In experiments on Ni on GaP, the Schottky barrier for electrons is 1.27 eV (300 K, n-type).
Q: What does r²SCAN+rVV10 with HSE06 band edges give for Ni(100) deposited on GaP(100) (remark: this method failed a lab check: a barrier's change between two metals on one substrate)?
A: The electron barrier is 1.65 eV and the hole barrier is 0.565 eV.

Task: estimate the r²SCAN+rVV10 result for Na(110) on a Ti<sub>2</sub>O<sub>3</sub>(11-20) substrate, fit 4.
Answer: work of separation 0.838 J/m², shortest distance across 2.26 Å and contact potential -0.841 eV

Q: What does r²SCAN+rVV10 give for Y<sub>2</sub>C(10-14) on a BiOI(001) substrate (remark: this method failed a lab check: work of separation)?
A: The work of separation is 0.896 J/m².

Task: estimate the r²SCAN+rVV10 with HSE06 band edges result for Pnnm CuSe2(101) on P-4m2 CdZnTe2(001) [zincblende (100)] (remark: this method failed a lab check: a barrier's change between two metals on one substrate).
Answer: electron barrier 1.47 eV and hole barrier 0.0632 eV

Q: What does r²SCAN+rVV10 give for CuAu(101) on top of TaN-ended Ta<sub>2</sub>N(10−11)?
A: The work of separation is 2.46 J/m², the work of adhesion (at most twice the metal's surface energy) is 2.46 J/m², the contact angle is 41.7 degrees and the spacing is 1.97 Å.

Task: estimate the r²SCAN+rVV10 with HSE06 band edges result for TiGe<sub>2</sub>(010) deposited on Ca<sub>2</sub>Ge(100) (remark: this method failed a lab check: a barrier's change between two metals on one substrate).
Answer: electron barrier 0.294 eV and hole barrier 0.401 eV

Q: What does r²SCAN+rVV10 give for Ba<sub>4</sub>As<sub>2</sub>O(001) on a NaN<sub>3</sub>(01-12) substrate?
A: The work of separation is 0.358 J/m², the shortest distance across is 3.03 Å and the interface dipole is 0.266 eV.

Q: What does r²SCAN+rVV10 with HSE06 band edges give for SrGa<sub>2</sub>Te<sub>4</sub>(110) on MgBr<sub>2</sub>(0001), fit 2?
A: The valence offset (film less substrate) is 2.07 eV and the conduction offset (film less substrate) is -2.54 eV.

Task: estimate the r²SCAN+rVV10 result for TiSi<sub>2</sub>(001) [Fddd] on a Fe(110) substrate.
Answer: work of separation 4.70 J/m², shortest distance across 2.37 Å and contact potential -1.29 eV

Q: What does DFT (r2SCAN) give for Ni<sub>9</sub>SrP<sub>5</sub> in P6<sub>3</sub>/mmc?
A: The bulk modulus is 172 GPa.

Q: What does r²SCAN+rVV10 give for CoS<sub>2</sub>(100) on an AlGaAs<sub>2</sub>(001) [zincblende (100)] substrate?
A: The shortest distance across is 2.49 Å and the interface dipole is 0.174 eV.

Task: estimate the r²SCAN+rVV10 result for FeAs<sub>2</sub>(010) on a CsAgO(101) substrate, fit 3.
Answer: work of separation 0.337 J/m², shortest distance across 3.46 Å and interface dipole 2.48 eV

Task: estimate the r²SCAN+rVV10 result for Al(100) on a VB<sub>2</sub>(10-11) substrate.
Answer: work of separation 2.64 J/m², shortest distance across 2.19 Å and contact potential -0.447 eV

Task: estimate the r²SCAN+rVV10 with HSE06 band edges result for NaLuS<sub>2</sub>(0001) on YOF(0001).
Answer: valence offset (film less substrate) 3.09 eV and conduction offset (film less substrate) -0.323 eV

Task: estimate the r²SCAN with HSE06 band edges result for a W contact on SiGe(110) (remark: this method failed a lab check: a barrier's change between two contacts on one III–V crystal; this method failed a lab check: a barrier's change between two nitrides or other such compounds on Si or Ge).
Answer: electron barrier 0.410 eV and hole barrier 0.624 eV

Task: estimate the r²SCAN+rVV10 with HSE06 band edges result for Ta(110) deposited on LaOCl(001) (remark: this method failed a lab check: a barrier's change between two metals on one substrate).
Answer: electron barrier 1.35 eV and hole barrier 4.25 eV

Q: What does DFT (r2SCAN) give for Th<sub>3</sub>Ge<sub>2</sub> in P4/mbm?
A: The energy of formation is -0.75 eV per atom.

Task: estimate the a dielectric-dependent hybrid with spin–orbit coupling result for SrSnO<sub>3</sub>/Ba<sub>0.5</sub>Sr<sub>0.5</sub>Zr<sub>0.75</sub>Sn<sub>0.25</sub>O<sub>3</sub>, strained to SrHf<sub>0.75</sub>Ti<sub>0.25</sub>O<sub>3</sub> (001).
Answer: hole barrier from the first layer into the second -0.104 eV, calculated first layer's gap 4.30 eV and calculated second layer's gap 6.15 eV

Q: What does r²SCAN+rVV10 give for Ba<sub>2</sub>Nb<sub>5</sub>O<sub>9</sub>(001) on an InSb(100) substrate (remark: this method failed a lab check: work of separation)?
A: The work of separation is 0.848 J/m².

Q: What does r²SCAN+rVV10 give for Pt<sub>2</sub>Si(101) on an Au(100) substrate?
A: The work of separation is 2.25 J/m², the shortest distance across is 2.57 Å and the contact potential is -0.114 eV.

Q: What does r²SCAN+rVV10 give for Mo<sub>2</sub>C(010) on an Au(111) substrate?
A: The work of separation is 3.19 J/m², the shortest distance across is 2.24 Å and the contact potential is -0.912 eV.

Task: estimate the r²SCAN+rVV10 with HSE06 band edges result for BaMg<sub>2</sub>P<sub>2</sub>(0001) on Ag<sub>3</sub>AsS<sub>4</sub>(010).
Answer: valence offset (film less substrate) 0.404 eV and conduction offset (film less substrate) 0.572 eV

Q: What does r²SCAN+rVV10 with HSE06 band edges give for CoAsS(010) on WSe<sub>2</sub>(0001)?
A: The valence offset (film less substrate) is -0.857 eV and the conduction offset (film less substrate) is -0.488 eV.

Task: estimate the r²SCAN+rVV10 with HSE06 band edges result for I-42m Cu2ZnGeSe4(001) on Fd-3m Si(110), fit 2.
Answer: valence offset (film less substrate) -0.0454 eV and conduction offset (film less substrate) -0.366 eV